First-principles data

compound; space group; system; method; result
copper; Fm-3m; solute element Si at the (111)-oriented free surface, unreconstructed, with the B step (close-packed, with a triangular microfacet), on the vicinal (332) surface with terraces 11.7 Å wide, one Si per 7.6 Å of step, with Si in place of a top-layer Cu atom in the terrace's middle; PBEsol; "height above the unrelaxed terrace -0.03 Å; shortest Si-Cu distance 2.47 Å"
Ru; P63/mmc; adsorbed atomic Cl on the (0001) surface, unreconstructed, with the A step (close-packed, with a square microfacet), on the vicinal (01-19) surface with terraces 10.5 Å wide on average, between A and B steps in turn, one Cl per 8.1 Å of step, with Cl in the terrace's middle, in an hcp hollow, bonded to 3 Ru of the terrace; PBEsol; "height above the unrelaxed terrace 1.82 Å; shortest Cl-Ru distance 2.42 Å"